Computed values

cubic Ca3MgO (Pm-3m, #221) / DFT-r2SCAN / Drude momentum relaxation time of electrons at 300 K in r2SCAN, with any spin-orbit coupling correction included: 19.7 fs / resistivity due to phonon scattering at 77 K, calculated with Ziman's formula: 2.44 micro-ohm cm / r2SCAN plasma energy including any spin-orbit correction: 3.88 eV / temperature coefficient of the phonon-limited resistivity at 300 K (r2SCAN, with any spin-orbit correction): 0.366 % per K / maximum-to-minimum directional resistivity ratio from r2SCAN with any spin-orbit coupling correction: 1.00 / phonon-limited resistivity at 300 K along the most conductive direction (r2SCAN, with any spin-orbit correction): 16.45 micro-ohm cm
orthorhombic KAg3Cd2 (Cmcm, #63) / DFT-r2SCAN / Drude momentum relaxation time of electrons at 300 K in r2SCAN, with any spin-orbit coupling correction included: 21.7 fs / ρph(77 K) from Ziman's formula (r2SCAN, with any SOC correction): 4.12 micro-ohm cm / r2SCAN plasma energy including any spin-orbit correction: 3.49 eV / temperature coefficient of the phonon-limited resistivity at 300 K (r2SCAN, with any spin-orbit correction): 0.341 % per K / electrical resistivity anisotropy ratio (max/min): 3.98 / ρph(300 K) along the most conductive axis: 11.63 micro-ohm cm
B2 YRh (Pm-3m, #221) / DFT-r2SCAN / Drude momentum relaxation time of electrons at 300 K in r2SCAN, with any spin-orbit coupling correction included: 39.2 fs / ρph(77 K) from Ziman's formula (r2SCAN, with any SOC correction): 1.13 micro-ohm cm / r2SCAN plasma energy including any spin-orbit correction: 4.59 eV / temperature coefficient of the phonon-limited resistivity at 300 K (r2SCAN, with any spin-orbit correction): 0.350 % per K / maximum-to-minimum directional resistivity ratio from r2SCAN with any spin-orbit coupling correction: 1.00 / phonon-limited resistivity at 300 K along the most conductive direction (r2SCAN, with any spin-orbit correction): 5.92 micro-ohm cm
rhombohedral Zr3O (R32, #155) / DFT-r2SCAN / Drude momentum relaxation time of electrons at 300 K in r2SCAN, with any spin-orbit coupling correction included: 17.3 fs / resistivity due to phonon scattering at 77 K, calculated with Ziman's formula: 14.97 micro-ohm cm / r2SCAN plasma energy including any spin-orbit correction: 1.67 eV / temperature coefficient of the phonon-limited resistivity at 300 K (r2SCAN, with any spin-orbit correction): 0.371 % per K / maximum-to-minimum directional resistivity ratio from r2SCAN with any spin-orbit coupling correction: 2.29 / phonon-limited resistivity at 300 K along the most conductive direction (r2SCAN, with any spin-orbit correction): 63.51 micro-ohm cm